First-principles data

Zr2AgIn (space group I4/mmm), neutral Zr-on-In antisite, 32-atom cell, from the pure elements; r2SCAN+SOC; E_form 1.5 eV
V₃Ru (space group Fm3̄m), (1 1 0)-oriented surface, slab thickness = 6.3 Å; HISS (remark: doubtful: it includes the strain energy of another functional's geometry); γ_surf 3.3 J/m²
InGa₄Al₃N₈ (space group Pm), oxygen replacing nitrogen (site 3 of 8), 1 out of 16; HSE06 hybrid DFT (remark: doubtful: it includes the strain energy of another functional's geometry); energy of substitution -0.5 eV
stannite-type Cu₂CdSnSe₄, scandium replacing tin, 1 out of 4; HSE06 hybrid DFT (remark: doubtful: it includes the strain energy of another functional's geometry); energy of substitution -2.1 eV
B1 MgSe; r2SCAN meta-GGA; threshold energy for strong absorption (10 per micrometer) 4.283 eV; reflectance at 589 nm 19.29 %; n at 589 nm 2.567; optical constant k at λ = 589 nm 0.000; n at 193 nm 2.135; optical constant k at λ = 193 nm 2.335; vs experimental value: refractive index 2.44 (rock salt, at 589 nm)
Hf₂Te (space group C2/m), (1 0 0)-oriented surface, slab thickness = 22.6 Å; rev-vdW-DF2; work function 4.1 eV
BiSb₃Se₄Cl₄ (space group Cm); DD-r2SCANH; computed E_g 1.7 eV
Be4FeSi (space group F-43m); GGA-PBEsol; E_form -0.3 eV/atom